DFT results

When the Rh 3d level in L12 Rh3V (reference: rhodium, in space group 225) is calculated with r2SCAN, the binding energy from the Fermi level is 307.26 eV, the binding energy shift is 0.06 eV, the initial state part of the shift is -0.06 eV and the screening part of the shift is 0.12 eV.

We ran HSE06 on the Te 3d5/2 level in Nb5Te4 (space group I4/m, No. 87) and found that its binding energy from the Fermi level is 570.64 eV.

When the W 4f core level of W5Si3 (space group I4/mcm) (reference: tungsten, in space group 229) is calculated with r2SCAN, the binding energy from the Fermi level is 31.35 eV, the binding energy shift is -0.05 eV, the initial state part of the shift is 0.15 eV and the screening part of the shift is -0.20 eV.

When the W 4f core level of W2C (space group Pbcn) (reference: tungsten, in space group 229) is calculated with r2SCAN, the binding energy from the Fermi level is 31.73 eV, the binding energy shift is 0.33 eV, the initial state part of the shift is 0.52 eV and the screening part of the shift is -0.19 eV.